Computed values

## LuPt7 (Fm-3m)
r2SCAN results
remark: doubtful
average DOS within approximately ±0.2 eV of the Fermi level: 0.954 states/eV per atom

## In4NPAs2 (P3m1)
r2SCAN results
unit-cell parameter a: 4.088 angstrom
lattice constant c: 13.47 angstrom
ρ: 5.572 g/cm^3
mean nearest-neighbour (NN) spacing: 2.439 angstrom
minimum distance from P to its nearest neighbors: 2.526 angstrom
longest center-to-vertex distance in the P coordination polyhedron: 2.554 angstrom

## RhAgP2O8 (C2/m), biaxial ε∥ = +2%, (001) plane
MACE-MPA-0 (machine-learned potential) results
strain energy per atom: 4.352 meV atom⁻¹
average in-plane stress (σxx + σyy)/2 (tensile > 0): 2.614 GPa

## WRhNi2 (P4/mmm)
PBEsol results
lowest Γ-point phonon frequency excluding acoustic modes (imaginary reported as negative): 133.7 cm⁻¹